Simulation summary

DFT (r2SCAN) run on a-Sc0.8Mg0.2O1.4/gallium nitride (remark: a learned potential made the glass) finished: insulator density = 3.576 g cm⁻³, ion-clamped dielectric constant of the insulator = 3.967
DFT (r2SCAN) run on a-Al0.6Ca0.4O1.3/gallium nitride (remark: a learned potential made the glass) finished: insulator density = 2.822 g cm⁻³, ion-clamped dielectric constant of the insulator = 2.763
DFT (r2SCAN) run on a-Al0.8In0.2O1.5/4H-SiC (remark: a learned potential made the glass) finished: insulator density = 3.860 g cm⁻³, ion-clamped dielectric constant of the insulator = 2.998
DFT (r2SCAN) run on a-Sc0.8Er0.2O1.5/silicon (remark: a learned potential made the glass; this method failed its lab check) finished: insulator density = 4.803 g cm⁻³, ion-clamped dielectric constant of the insulator = 4.082
DFT (r2SCAN) run on a-Ti0.9Al0.1O1.95/ML molybdenum disulfide (remark: a learned potential made the glass; this method failed its lab check) finished: insulator density = 3.153 g cm⁻³, ion-clamped dielectric constant of the insulator = 4.280
DFT (r2SCAN) run on a-Nb0.6Ge0.4O2.3/silicon (remark: a learned potential made the glass; this method failed its lab check) finished: insulator density = 3.719 g cm⁻³, ion-clamped dielectric constant of the insulator = 3.417
DFT (r2SCAN) run on a-Al0.8Ga0.2O1.5/ML molybdenum diselenide (remark: a learned potential made the glass; this method failed its lab check) finished: insulator density = 3.468 g cm⁻³, ion-clamped dielectric constant of the insulator = 2.853
DFT (r2SCAN) run on a-AlO1.29N0.14/ML molybdenum ditelluride (remark: a learned potential made the glass; this method failed its lab check) finished: insulator density = 3.122 g cm⁻³, ion-clamped dielectric constant of the insulator = 2.936
DFT (r2SCAN) run on a-Al0.8Sr0.2O1.02N0.25/indium phosphide (remark: a learned potential made the glass; this method failed its lab check) finished: insulator density = 3.306 g cm⁻³, ion-clamped dielectric constant of the insulator = 3.032
DFT (r2SCAN) run on amorphous Al1O0.6N0.6 on Si3Ge (remark: a learned potential made the glass; this method failed its lab check) finished: insulator density = 3.007 g cm⁻³, ion-clamped dielectric constant of the insulator = 3.534
DFT (r2SCAN) run on a-Sc0.7Ta0.3O1.8/gallium nitride (remark: a learned potential made the glass) finished: insulator density = 5.198 g cm⁻³, ion-clamped dielectric constant of the insulator = 4.100
DFT (r2SCAN) run on a-Al0.9Sc0.1O1.5/gallium nitride (remark: a learned potential made the glass) finished: insulator density = 3.151 g cm⁻³, ion-clamped dielectric constant of the insulator = 2.894
DFT (r2SCAN) run on a-Al0.8Er0.2O1.5/ML tungsten diselenide (remark: a learned potential made the glass; this method failed its lab check) finished: insulator density = 4.313 g cm⁻³, ion-clamped dielectric constant of the insulator = 2.882
DFT (r2SCAN) run on a-Ti0.7Si0.3O2/gallium nitride (remark: a learned potential made the glass) finished: insulator density = 2.544 g cm⁻³, ion-clamped dielectric constant of the insulator = 3.260
DFT (r2SCAN) run on amorphous Sc0.8Y0.2O1.5 on GaN (remark: a learned potential made the glass) finished: insulator density = 3.964 g cm⁻³, ion-clamped dielectric constant of the insulator = 4.059
DFT (r2SCAN) run on a-Ti0.9Ta0.1O2.05/InAlAs2 (remark: a learned potential made the glass; this method failed its lab check) finished: insulator density = 3.659 g cm⁻³, ion-clamped dielectric constant of the insulator = 4.403